Simulation summary

* the gas-phase reaction SiCl3OCH(CH3)2 → SiCl3OC(CH3)2 + H: ωB97M(2)//PBE0-D3(BJ) (remark: not checked against measurements) reaction enthalpy at 298 K 404.9 kJ/mol
* alpha-alumina, carbon substitutional on oxygen, defect charge +4, off-center C resembling an interstitial next to a vacancy, scattering by free carriers excluded, mean over crystal directions: r²SCAN + T-matrix and Boltzmann transport (remark: this method missed its lab check on dopants that give free carriers; the defect's scattering is probably a little low) phononic thermal conductivity at 300 K with 1 × 10¹⁷ defects per cubic centimeter 39.5 W/mK, lattice component of the thermal conductivity at 300 K with 1 × 10¹⁸ defects per cm³ 39.2 W/mK, 300 K lattice thermal conductivity at a defect density of 1E19 cm-3 36.9 W/mK, phonon thermal conductivity at 300 K and a defect density of 1 × 10²⁰ cm⁻³ 25.6 W/mK, κ_L at 300 K with 1 × 10²¹ defects/cm³ 12.0 W/mK
* bare a-InGaZnO4, surface In atom (bonded to 4 O, and to O of the adsorbate; 1.1 Å below the adsorbate-free surface's top heavy atom) beside reacted acetic acid (split into C2H3O2 (on In and Zn) and H (on O)), adsorption density 0.86 nm⁻²: HSE06 ΔSCF on r²SCAN+rVV10 geometries (remark: its lab check passed, but had no case like this; one small patch, and a learned potential made the glass; its calibration, in a metal, may not carry over; other products may be lower) In 3d5/2 core-electron binding energy (CEBE) from the adsorbate-free substrate's vacuum level on a scale anchored to one measured line 450.96 eV
* Cl⁻ attack on a Hf(OH)3-OHf(OH)3 cluster representing HfO2 with Hf–O bond rupture in aqueous medium, microsolvated by 3 extra waters, 1 mol/L etchant, metal binds the entering ligand first: ωB97M-V/SMD//B3LYP-D4 (remark: this method missed its lab check; includes the metal's uptake of water; the metal may hold too few waters; forms with a further bridge, which can be much lower, were left out) E_elec(RC) rel. to isolated reactants -160.5 kJ/mol, electronic energy of TS1 (Hf–Cl bond formation) relative to the isolated reactants -137.3 kJ/mol, ΔE_elec (separated reactants → INT, bond intact, new metal-bound group other than H2O) -173.3 kJ/mol, electronic energy of the hafnium–oxygen bond cleavage transition state (TS2) referenced to the infinitely separated reactants -117.1 kJ/mol, electronic energy of the product complex relative to the isolated reactants -117.7 kJ/mol
* gas-phase dissociative electron attachment e⁻ + AlMe(OAc) → AlMe + OAc⁻: ωB97M-V//ωB97X-D3(BJ) (remark: not checked against measurements) 0 K thermochemical threshold energy 0.87 eV
* Si0.5Ge0.5(100)-(2×1), with one H on each dimer atom, etch step (*Si)Ge(OH)3 + H2O(g) → *SiH + Ge(OH)4(g) (H2O breaking the last Ge-Si back bond; once the site has reacted with 2 H2O), at the Ge that starts bonded to O at 1.78, O at 1.79, O at 1.80 and Si at 2.39 Å, whose 2.39 Å bond breaks, 1.22 nm² cell: HSE06-D3(BJ)//r²SCAN+rVV10 (remark: its k-points omit Γ, so the gap may be too wide; may include the relief of strain in an etched pit; one random arrangement of the alloy) computed thin-slab band gap including surface states after the reaction step and removal of any gaseous product 2.20 eV, vacuum-referenced energy of the slab's highest occupied state after reaction and desorption of any volatile product -5.28 eV, E_LUMO − E_vac of the slab (after the step, any gaseous product desorbed) -3.08 eV
* aqueous cleavage of the Si-O bond of SiH2(OSiH3)-OSiH3 (a cluster model of hydrogen silsesquioxane) by water (helped by H3PO4), plus 3 explicit H2O, etchant conc. 1 M, proceeding associatively: ωB97M-V/SMD//B3LYP-D4 (remark: this method missed its lab check) overall free-energy barrier ΔG‡ (25 °C, largest climb from the reactants or any earlier minimum) 81.5 kJ/mol, log10(k_Eyring/s⁻¹) per bond at 25 °C with 1 mol/L etchant -1.5, log k_2 (Eyring, per bond, k_2 in M⁻¹ s⁻¹, 25 °C, infinite dilution) -1.5
* hydrogen-terminated Ge(110) surface, reaction SnCl2(g) + H* → SnHCl2* (insertion in a surface bond) at a surface Ge atom, in-plane supercell area 1.36 nm²: transition-state theory on HSE06-D3(BJ)//r²SCAN+rVV10 (remark: not checked against measurements) log10(rate/s⁻¹) per free site from the gas at 1 Torr, 300 °C -5.2, log10(rate/s⁻¹) per free site from the gas at 1 Torr, 400 °C -4.2, log10(rate/s⁻¹) per free site from the gas at 1 Torr, 500 °C -3.5, log10 of the rate constant in s⁻¹ from the adsorbed state at 300 °C -0.3, log10 of the rate constant in s⁻¹ from the adsorbed state at 400 °C 1.6, log10 of the rate constant in s⁻¹ from the adsorbed state at 500 °C 3.1
* Cu(111) surface, no adsorbates or surface termination groups, reaction MoO2Cl2 → MoO2Cl* + Cl* (dissociative adsorption), in-plane supercell area 0.88 nm²: rev-vdW-DF2//r²SCAN+rVV10 (remark: r2SCAN+rVV10 missed its lab check on barriers; a barrierless path may exist; a higher saddle may lie on the way; the saddle covers only a later part of the step) energy barrier measured from the start of the path 0.28 eV, transition-state energy relative to the separated reactants -0.86 eV, reverse barrier height E_b,rev 0.30 eV, overall activation energy, largest rise from any state to a later one 0.28 eV
* gaseous RhHCl, name: chlorohydridorhodium: binary-encounter-Bethe (BEB) theory on Hartree-Fock orbitals with an ωB97M-V threshold (remark: not checked against measurements; Hartree-Fock's electronic state may differ from DFT's) maximum total electron ionization cross section σ_max 9.29 Å², peak position of the electron-impact ionization cross section 74 eV
* Os2Al3 (space group I4/mmm), antisite disorder, long-range order parameter 0.75, where 1 is ordered and 0 random, begun with parallel moments: DFT-PBEsol typical Os–Os nearest-neighbor distance 2.75 Å, typical nearest-neighbor distance from Os to Al 2.52 Å, typical Al–Al nearest-neighbor distance 2.66 Å
* AbA BcB CaC AbA BcB CaC AbA BcB-stacked 8-layer WS2, registry given bottom first, anions in caps: optB86b-vdW (remark: not checked against measurements) lattice constant (fixed at the monolayer value) 3.168 Å, interlayer adhesion energy per interface 25.17 meV/Å^2, electrostatic potential offset between vacuum plateaus (top minus bottom) -403.9 mV, vertical electric polarisation P_2D (upwards taken as positive) -3.576 pC/m
* cubic gallium arsenide (space group F-43m), interstitial hydrogen at the 30° Shockley partial with an gallium core, Burgers vector 1/6⟨112⟩, line along ⟨110⟩, glide plane (111), core structure: glide set, with its core atoms paired along the line, one defect per 16.0 Å of line: DFT (r2SCAN) (remark: not checked against measurements) charge transition level ε(+1/-1) in the bulk, relative to the VBM 0.70 eV
* gas-phase reaction Hf(CH3)2Cp2 + B(OH)(OSiH3)2 → Hf(OB(OSiH3)2)(CH3)Cp2 + CH4, second reactant: a molecular model of boron's hydroxyl; surface modeled: silica: PBE0-D3(BJ)//ωB97X-D3(BJ) (remark: not checked against measurements) ΔH‡(298 K) relative to separated reactants on the singlet surface 18.3 kJ/mol
* CO on P's site in free-standing monolayer phosphorene: hybrid DFT (HSE06) (remark: such sites, shapes and spins missed their lab check) total magnetic moment (spin only) in charge state +1 0.0 μB, total magnetic moment (spin only) in charge state 0 1 μB, total magnetic moment (spin only) in charge state -1 0.0 μB
* gaseous SnCl3(SMe), name: trichloro(methanethiolato)tin: r²SCAN-D4//ωB97X-D3(BJ) (remark: not checked against measurements) vertical IP 9.65 eV, adiabatic IP 9.20 eV, EA_v 0.97 eV, EA (adiabatic) 2.25 eV, vertical electron detachment energy of the anion 3.36 eV
* second activated complex in the rupture of the Si–N bond of Si(NHSiH3)(NH2)2–NH2 (a cluster mimicking silicon nitride) by OH⁻ in aqueous medium, 3 further explicit waters, etchant at 1 mol/L, associative path; at this point: H transfer: B3LYP-D4/C-PCM Si-N bond distance (bond to the leaving group) 1.922 Å, imag. freq. (abs. value) 988 cm-1
* adsorbate-free W (110) facet, O atom (bonded to H and C, and to W of the surface) of intact adsorbed acetic acid, adsorption density 0.88 nm⁻²: RPBE ΔSCF on r²SCAN+rVV10 geometries (remark: its lab check passed, but had no case like this; at best metastable, as a reacted form is lower) binding energy of the O 1s photoemission line (zero at the Fermi level, calibrated using one measured line) 533.34 eV
* hexagonal Al3Ir (space group P6_3/mmc), relaxed using the r2SCAN functional: DFT (r2SCAN) v_F (Fermi-surface average) 6.61 ×10⁵ m/s
* α-cristobalite SiO2(101) with 4.9 single silanols per nm², reaction O-SiMe3* + H → O-SiMe2(CH2)* + H2 (hydrogen abstraction by a radical; following O-H* + SiMe3(NMe2) → O-SiMe3* + HNMe2; the grafted Si is bonded to one O of the surface), 1.63 nm² cell: r²SCAN+rVV10 net charge of the reacting C atom from Bader analysis of the transition state -0.84 e
* baddeleyite-type hafnium oxide, complex formed by a hydrogen interstitial defect and a scandium substitutional on hafnium, total spin moment of 1 μB in the -1 charge state and 0 μB in the -2 charge state: DFT (r2SCAN) (remark: one charge is never the lowest (negative U); the pair isn't bound at some charges; one vibration describes it poorly; from an extrapolated curve; such barriers missed their lab check, and real ones can be far lower) activation barrier for capture of an electron at charge -1, Marcus model 0.00 eV
* formation of [Cr(HO2)2(H2O)4]⁺ from [Cr(HO2)(H2O)5]²⁺ and HO2⁻ with release of H2O in aqueous solution, ligand, in any protonation state: peroxide: ωB97M-V/SMD//B3LYP-D4 with 12 explicit outer waters (remark: this method missed its lab check; the method's mean absolute error on like measurements is 1.8 log units) log stability constant (log₁₀ K) at 25 °C 6.7, standard reaction free energy ΔG° at 25 °C -38.4 kJ/mol
* polar orthorhombic (Pca21) ZrO2 with Cr on 6.25% of the cation sites and compensating vacancies on 1.56% of the O sites, stress-free, one quasi-random Zr30Cr2O63 cell, single domain, axis 1 the long one and 3 along the polarization as counted from fluorite: hybrid DFT (HSE06) (remark: not checked against measurements) piezoelectric modulus d33 -2.4 pm/V, piezoelectric modulus d31 -3.8 pm/V, piezoelectric modulus d32 -1.9 pm/V, piezoelectric modulus d15 -4.3 pm/V, piezoelectric modulus d24 6.2 pm/V, d33,f of a substrate-clamped film along the c axis -3.96 pm/V
* reaction Rh(acac)(cod)* + O* → Rh(cod)* + CH3C(O)2CHC(CH3)O* on Rh(211), acac: acetylacetonate, cod: 1,5-cyclooctadiene: RPBE//rev-vdW-DF2 (remark: this method puts whole depositions too far uphill) ΔE of reaction with adsorbates at infinite separation 0.05 eV
* Ni/Si-terminated NiSi(111) with adsorbed CH2CNH: RPBE//rev-vdW-DF2 (remark: the same calculation in rev-vdW-DF2 missed its lab check on binding energies) ΔG of adsorption at 200 °C and a pressure of 10 Pa, harmonic adsorbate model -0.27 eV, ΔG of adsorption at 300 °C and a pressure of 10 Pa, harmonic adsorbate model 0.03 eV, ΔG of adsorption at 400 °C and a pressure of 10 Pa, harmonic adsorbate model 0.32 eV
* polar orthorhombic (Pca21) Hf0.5Zr0.5O2 with Sc on 6.25% of the cation sites and compensating vacancies on 1.56% of the O sites, (001) film at -2% biaxial strain, one quasi-random Hf15Zr15Sc2O63 cell, uniform polarization reversal with oxygen crossing the cation planes, through Pbcm: DFT (r2SCAN) (remark: the same calculation in r2SCAN+rVV10 missed its lab check; real films switch at far lower fields) theoretical intrinsic coercivity from the steepest slope of the polarization-reversal path, forward 18.9 MV/cm, intrinsic E_c from the steepest slope of the path (backward) 19.6 MV/cm
* cubic silver (space group Fm-3m), freestanding 1.9 nm (111) film, 8-layer slab at 300 K, current in the [10-1] direction: PBEsol on rescaled r²SCAN geometries (remark: not checked against measurements) Sharvin conductance per unit width with E_F shifted by -0.2 eV 21.6 G₀/nm, Sharvin conductance per unit width with E_F shifted by -0.1 eV 21.9 G₀/nm, Sharvin conductance per unit width with E_F shifted by +0.1 eV 22.6 G₀/nm, Sharvin conductance per unit width with E_F shifted by +0.2 eV 22.8 G₀/nm
* HfO2/SiO2 on Si0.75Ge0.25(001) strained to Si, O atom (bonded to 1 Si at 1.61 Å and 1 Hf at 2.01 Å with an angle of 141°; 0.1 Å into the amorphous SiO2 from the SiO2/HfO2 interface nearest the channel's lower face) in a stack: r²SCAN ΔSCF on HSE06 geometries (remark: atoms' shifts narrowly missed their lab check; one small model of the interface; the alloy is an ordered stand-in) O 1s XPS chemical shift referenced to the mean line in the interior of the amorphous SiO2 above the channel -1.34 eV
* amorphous mixed oxide of indium, gallium and zinc in the atomic proportions 3:1:1, O atom (bonded to 2 In and 2 Zn; 3.52 Å from the defect) at an O vacancy (charge +2; the missing O was bonded to 2 In and 1 Zn; nearest metals In at 2.6 Å, In at 2.6 Å, Zn at 2.9 Å, Ga at 3.1 Å and In at 3.5 Å): DFT (r2SCAN) (remark: not checked against measurements; a learned potential made the glass; includes a lasting rearrangement of the glass; without the cell's charged background, about 0.2 eV higher per unit of positive charge; with the core hole its sign may differ) initial-state O 1s core-level shift (CLS) from the mean O binding energy in the defect-free film 0.12 eV, initial-state oxygen 1s core-electron binding energy minus that of the same atom without the defect 0.10 eV
* an isolated pair of neutral Mo and Lu atoms, lowest electronic state found: scalar-relativistic r²SCAN energy of the HOMO with the atoms 1.4 Å apart -3.52 eV, energy of the HOMO with the atoms 1.5 Å apart -3.11 eV, energy of the HOMO with the atoms 1.6 Å apart -2.84 eV, energy of the HOMO with the atoms 1.8 Å apart -3.71 eV, energy of the HOMO with the atoms 2 Å apart -4.07 eV, energy of the HOMO with the atoms 2.2 Å apart -3.54 eV
* surface reaction C2H5(ads) + O(ads) → CH3CH(ads) + OH(ads) on Mo(321): optB88-vdW//rev-vdW-DF2 (remark: not checked against measurements) ΔE of reaction with adsorbates at infinite separation 0.78 eV
* hexagonal cadmium sulfide (space group P6_3mc), I2-type BSF on (0001): DFT (r2SCAN) planar fault energy 12.2 mJ/m², unrelaxed fault energy 12.3 mJ/m²